First-principles data

With HSE06, we obtain for the (010) surface of MnNi$_{5}$ intermetallic (Cmmm) (20.9 Å film) a net spin moment of 1.31 μB/atom.